Computed values

ZrNiBi (F-43m), dilute Al solute by r2SCAN meta-GGA (remark: it replaces Bi; with a chemical potential of -0.38 eV for the replaced atom) -> heat of solution from its element -2.11 eV
Zr2TaRu5Si2 (P4/mbm), dilute P solute by r2SCAN meta-GGA (remark: it replaces Si; with a chemical potential of -1.73 eV for the replaced atom) -> heat of solution from its element -1.83 eV
B2 CoAl (Pm-3m), dilute V solute by r2SCAN meta-GGA (remark: it replaces Al; with a chemical potential of -1.07 eV for the replaced atom) -> heat of solution from its element -0.34 eV
Ni2GeSi (P21/m), dilute Sn solute by r2SCAN meta-GGA (remark: it replaces Ge; with a chemical potential of 0.0 eV for the replaced atom) -> heat of solution from its element 0.60 eV
ScMnGe (#189), dilute-limit P incorporation by r2SCAN meta-GGA (remark: it replaces Ge; with a chemical potential of -1.44 eV for the replaced atom) -> heat of solution from its element -2.42 eV
NbVP (Pnma), dilute S solute by r2SCAN meta-GGA (remark: it replaces P; with a chemical potential of -2.75 eV for the replaced atom) -> heat of solution from its element -1.88 eV
Ti3Ge (#82), dilute-limit P incorporation by r2SCAN meta-GGA (remark: it replaces Ge; with a chemical potential of -2.01 eV for the replaced atom) -> heat of solution from its element -3.65 eV
rutile-type ruthenium(IV) oxide, dilute-limit Sb incorporation by r2SCAN meta-GGA (remark: it replaces Ru; with a chemical potential of -1.38 eV for the replaced atom) -> heat of solution from its element -2.53 eV
Nb3B4 (#71), dilute-limit Si incorporation by r2SCAN meta-GGA (remark: it replaces B; with a chemical potential of -0.75 eV for the replaced atom) -> heat of solution from its element 1.00 eV
Hf2PdSb3 (#115), dilute-limit Cu incorporation by r2SCAN meta-GGA (remark: it replaces Pd; with a chemical potential of -1.09 eV for the replaced atom) -> heat of solution from its element -0.30 eV
In3Te (#74), dilute-limit Al incorporation by r²SCAN+rVV10 (remark: it replaces Te; with a chemical potential of -0.88 eV for the replaced atom) -> heat of solution from its element 0.46 eV
SrRu2P2 (I4/mmm), dilute S solute by r2SCAN meta-GGA (remark: it replaces P; with a chemical potential of -2.35 eV for the replaced atom) -> heat of solution from its element -1.95 eV
fluorite-type cobalt disilicide (#225), dilute-limit Ge incorporation by r2SCAN meta-GGA (remark: it replaces Si; with a chemical potential of -0.25 eV for the replaced atom) -> heat of solution from its element 0.53 eV
NiCu3 (Pm-3m), dilute Co solute by r2SCAN meta-GGA (remark: it replaces Cu; with a chemical potential of 0.0 eV for the replaced atom) -> heat of solution from its element 0.31 eV
δ-TaN (Fm-3m), dilute Zn solute by r2SCAN meta-GGA (remark: it replaces Ta; with a chemical potential of -0.6 eV for the replaced atom) -> heat of solution from its element 0.16 eV
Fe7Al (#139), dilute-limit Zn incorporation by r2SCAN meta-GGA (remark: it replaces Al; with a chemical potential of -0.83 eV for the replaced atom) -> heat of solution from its element 0.04 eV